1. AlN(0001) surface with three F atoms per four surface Al atoms, surface Al atom (bonded to 3 N, and to O of the adsorbate; 1.7 Å below the adsorbate-free surface's top heavy atom) beside intact adsorbed MeOH, coverage 1.00 per nm²: r2SCAN ΔSCF on r2SCAN+rVV10 geometries (remark: its lab check passed, but had no case like this; the slab has an unscreened polarization field; the slab's own field lowers the top's lines by roughly 0.55 eV against the substrate's; its calibration, in a metal, may not carry over; a bond of the surface opens) E$_{B}$(Al 2p3/2) (adsorbate-free surface E$_{vac}$ = 0, calibrated to one experimental line) 80.38 eV
2. bare a-Al$_{2}$O$_{3}$, surface Al atom (bonded to 5 O; 2.4 Å below the adsorbate-free surface's top heavy atom) beside reacted acetylacetone (enol) (split into C5H7O2 (on Al) and H (on O)), coverage 0.90 per nm²: PBEsol ΔSCF on r2SCAN+rVV10 geometries (remark: one small patch, and a learned potential made the glass; its calibration, in a metal, may not carry over; other products may be lower) E$_{B}$(Al 2p3/2) (adsorbate-free surface E$_{vac}$ = 0, calibrated to one experimental line) 79.81 eV